DFT results

According to harmonic transition-state theory on optB88-vdW//rev-vdW-DF2, the step 1,3-cyclohexadiene* → cyclo[CH<sub>2</sub>CHCHCHCHCH]* + H* on Ru(0001) bearing a precoverage of 2.9 CH<sub>2</sub>CHCH<sub>2</sub> per nm² (1.02 nm² cell, chd: 1,3-cyclohexadiene) (remark: the same calculation in rev-vdW-DF2 missed its lab check on clean surfaces' barriers; any barrier to entering the layer is left out; may be too fast, as any rise to the separated fragments isn't counted) has a log10 of the reactive sticking probability at 300 °C, assuming no blocking by the layer of 0.0.
According to harmonic transition-state theory on rev-vdW-DF2, the reaction Rh(cod)(Cp)* → Rh(cyclo[CCHCHCHCH])(cod)* + H* on Rh(211) precovered with 7.9 O per nm² (1.78 nm² cell, cod: 1,5-cyclooctadiene) (remark: this method missed its lab check on clean surfaces' barriers; the surface itself rearranges; the layer rearranges into a higher form than its reference, and a lower one may exist; may be too fast, as any rise to the separated fragments isn't counted) has a log10 of the reactive sticking probability at 300 °C, assuming no blocking by the layer of -4.9.
At the harmonic transition-state theory on r2SCAN+rVV10//rev-vdW-DF2 level, the reaction CH3CH2OH* → CH3CH2O* + H* on Mo(110) precovered with 1.1 PhMe per nm² (1.75 nm² cell) (remark: the same calculation in rev-vdW-DF2 missed its lab check on clean surfaces' barriers; any barrier to entering the layer is left out) shows a log10 of the reactive sticking probability at 300 °C, assuming no blocking by the layer of 0.0.
According to harmonic transition-state theory on RPBE//rev-vdW-DF2, IrH(CO)<sub>4</sub>(ads) → Ir(CO)<sub>4</sub>(ads) + H(ads) on Ir(111) at an O precoverage of 7.8 nm⁻² (A = 1.03 nm²) (remark: the layer rearranges into a higher form than its reference, and a lower one may exist; may be too fast, as any rise to the separated fragments isn't counted) has a log10 of the reactive sticking probability at 300 °C, assuming no blocking by the layer of -13.7.
At the harmonic transition-state theory on optB88-vdW//rev-vdW-DF2 level, the reaction Al(CH3)2Cl* → Al(CH3)Cl* + CH3* on Al/Ni-terminated NiAl(110) precovered with 8.5 CO per nm² (0.94 nm² cell) (remark: the same calculation in rev-vdW-DF2 missed its lab check on clean surfaces' barriers; the barrier may be too high, as the path starts above the reactants' lowest state; any barrier to entering the layer is left out; may be too fast, as any rise to the separated fragments isn't counted) shows a log10 of the reactive sticking probability at 300 °C, assuming no blocking by the layer of -6.5.
At the harmonic transition-state theory on RPBE//rev-vdW-DF2 level, the surface reaction SiH<sub>2</sub>I<sub>2</sub>* → SiH<sub>2</sub>I* + I* over CoSi(100) (Co/Si termination) at an acac coverage of 2.6 per nm² (1.56 nm² cell, acac: acetylacetonate) shows a log10 of the reactive sticking probability at 300 °C, assuming no blocking by the layer of -8.9.